Calculated properties

r²SCAN predicts that NiRu2Al3 in P-3m1 (remark: doubtful: it includes the strain energy of another functional's geometry) has a ΔE_mix vs. Pm-3m RuAl and Pm-3m NiAl of -70.37 meV/atom.